Computed values

Compound, Case, Theory, Remark, ²⁹Si principal hyperfine coupling constant (smallest in magnitude) [MHz], Median-magnitude eigenvalue of A(²⁹Si) [MHz], ²⁹Si HF tensor principal value Aii (largest in magnitude) [MHz]
silicon-I, "complex of substitutional carbon and a nitrogen interstitial defect (C_Si–N_i), charge 0, spin 1/2, about C1 symmetry, nucleus: Si with 4 Si at 2.36 to 2.44 Å, 5.74 Å from the atom with the most spin", HSE06, the isotropic part lacks core polarization, -60.2, -60.8, -75.4